Computed values

Task: estimate the r²SCAN with HSE06 band edges result for a Cr dopant on a Zn site in ZnCd2O3 [Imm2, #44] (remark: further charges may be stable; Its formation energy is below zero at every Fermi level, so either the crystal takes up this defect in bulk, or a competing phase that would limit it isn't listed).
Answer: number of unpaired spins in charge state +3 1 and number of unpaired spins in charge state +2 2

Task: estimate the r²SCAN with HSE06 band edges result for a Ti dopant on a Nb site in NbTaCu6Se8 [F-43m, #216] (remark: further charges may be stable).
Answer: number of unpaired spins in charge state 0 1 and number of unpaired spins in charge state -1 0.00

Q: What does r²SCAN with HSE06 band edges give for a Se dopant on a P site in Ca3Si8P14 [P21/c, #14] (Wyck. 4e, frac. coords [0.41, 0.1, 0.29])?
A: The number of unpaired spins in charge state +1 is 0.00, the number of unpaired spins in charge state 0 is 1 and the number of unpaired spins in charge state -1 is 0.00.

Q: What does r²SCAN with HSE06 band edges give for a Cl dopant on an O site in wolframite-type scandium orthotantalate (4g site at (0.24, 0.12, 0.59)) (remark: further charges may be stable)?
A: The number of unpaired spins in charge state +1 is 0.00, the number of unpaired spins in charge state 0 is 1 and the number of unpaired spins in charge state -1 is 0.00.